Computed values

Within r2SCAN+rVV10, Y5Bi4Te (I4/m, no. 87) is found to have a net magnetic moment μ of 0.0 Bohr magnetons per atom.
Within HSE06 hybrid DFT, bismuth tungstate (Bi2WO6) (C2/m, no. 12) is found to have a net magnetic moment μ of 0.0 Bohr magnetons per atom.
KSr2BiO5 (Immm, no. 71) was studied in r2SCAN meta-GGA, where its net magnetic moment μ equals 0.0 Bohr magnetons per atom.
WRh5 (P-62m, no. 189) was studied in r2SCAN meta-GGA, where its net magnetic moment μ equals 0.0 Bohr magnetons per atom.
Within r2SCAN+rVV10, LiTlCdSe3 (Cm, no. 8) is found to have a net magnetic moment μ of 0.0 Bohr magnetons per atom.
ScRu4Ga3 (Im-3m, no. 229) was studied in r2SCAN meta-GGA (remark: the magnetic order is undecided), where its net magnetic moment μ equals 0.1 Bohr magnetons per atom.
Within r2SCAN meta-GGA, HoPtGe2 (Immm, no. 71) (remark: 4f moments left out) is found to have a net magnetic moment μ of 0.0 Bohr magnetons per atom.
orthorhombic Ni3Sb was studied in r2SCAN meta-GGA, where its net magnetic moment μ equals 0.0 Bohr magnetons per atom.
Within r2SCAN meta-GGA, Y3C2 (P-3m1) is found to have a net magnetic moment μ of 0.0 Bohr magnetons per atom.
indium germanate (In2Ge2O7) (Fd-3m, no. 227) was studied in HSE06 hybrid DFT, where its net magnetic moment μ equals 0.0 Bohr magnetons per atom.
Zr2CdTl (Cmmm, no. 65) was studied in r2SCAN meta-GGA, where its net magnetic moment μ equals 0.0 Bohr magnetons per atom.
Within r2SCAN meta-GGA, AgCuCdSnSe4 (I-4, no. 82) is found to have a net magnetic moment μ of 0.0 Bohr magnetons per atom.